near-interface N vacancy in SiO2/GaN(1-100), 1.8 Å from interface 2 on the GaN side, site with 4 Ga neighbors / HSE06 (remark: one site in one model; the defect moves or rebonds away from this site; a charge may be bound only by the small cell; this method missed its lab check) / +3/+1 CTL relative to the GaN VBM 1.11 eV / (+3/+1) charge transition level below the CBM of GaN 2.10 eV / (+3/+1) charge transition level above the VBM of amorphous SiO2 2.38 eV / thermodynamic transition level (+3/+1), energy below the conduction band minimum of amorphous SiO2 5.09 eV
N dangling bond (backed by two Si) near the interface of Si3N4 on GaN(1-100), within non-crystalline Si3N4, 1.5 Å from interface no. 1 / HSE06 (remark: one site in one model; this method missed its lab check) / +1/0 CTL relative to the GaN VBM 1.67 eV / (+1/0) charge transition level below the CBM of GaN 1.54 eV / (+1/0) charge transition level above the VBM of amorphous Si3N4 0.96 eV / thermodynamic transition level (+1/0), energy below the conduction band minimum of amorphous Si3N4 3.48 eV / 0/-1 CTL relative to the GaN VBM 2.35 eV / (0/-1) charge transition level below the CBM of GaN 0.86 eV
V_Al near the Al0.25Ga0.75N/GaN(0001) interface, with the Al0.25Ga0.75N pseudomorphic, 1.6 Å into Al0.25Ga0.75N from interface 1, Ga-face (0001) GaN against Al0.25Ga0.75N, site bonded to 4 N / HISS (remark: one site in one model; a metastable level in HSE06; the defect moves or rebonds away from this site; the same calculation in HSE06 missed its lab check) / +3/+2 CTL relative to the GaN VBM 1.61 eV
an N vacancy near the interface of Al2SiO5 on GaN(0001), 4.1 Å into the GaN from interface 1, the Ga face, (0001), of GaN against Al2SiO5, at a site bonded to 4 Ga / r2SCAN (remark: one site in one model; one charge is only metastable; the same calculation in HSE06 missed its lab check) / +3/+2 CTL relative to the GaN VBM -0.13 eV / +3/+1 CTL relative to the GaN VBM -0.13 eV / +2/+1 CTL relative to the GaN VBM -0.14 eV / 0/-1 CTL relative to the GaN VBM 2.48 eV
vacancy on the Ga site near the interface of HfO2 and GaN (0001), in GaN, 3.5 Å from interface 1 (GaN (0001), Ga face, against HfO2), 4 N neighbours / TASK (remark: one site in one model; a metastable level in HSE06; the defect moves or rebonds away from this site; includes a wider rearrangement of the stack; the same calculation in HSE06 missed its lab check) / +2/+1 CTL relative to the GaN VBM 1.70 eV / +2/-1 CTL relative to the GaN VBM 1.08 eV
an N vacancy with added 2 H near the interface of Al2O3 on GaN(0001), 1.5 Å into the GaN from interface 1, the Ga face, (0001), of GaN against Al2O3 / HSE06 (remark: one site in one model; one charge is only metastable; this method missed its lab check) / -1/-2 CTL relative to the GaN VBM 3.83 eV